crystal; functional; remark; log10(k_1/s⁻¹), forward step, T = 200 °C; log10(k_1/s⁻¹), forward step, T = 300 °C; log10(k_1/s⁻¹), forward step, T = 400 °C; common logarithm of the rate constant of the back reaction in s⁻¹ per site, at 300 °C and unit coverages; log10 of the fraction of gas-phase collisions with the surface that lead to reaction at 300 °C
the reaction CO* → C* + O* on Mo(321); harmonic transition-state theory on optB88-vdW//rev-vdW-DF2; the same calculation in rev-vdW-DF2 missed its lab check on barriers; 7.1; 8.0; 8.7; -3.4; 0.0